| Formula | Space group | System | Method | Work function [eV] |
|---|---|---|---|---|
| CoOs$_2$Au$_2$Al$_4$ intermetallic | Cmcm, orthorhombic | (010) face, without spin polarization | r2SCAN meta-GGA | 5.20 |
| Co$_2$Ta$_4$Se$_{13}$ (cobalt tantalum selenide) | C2/m, monoclinic | (20$\bar{1}$) face, without spin polarization | r2SCAN+rVV10 | 4.99 |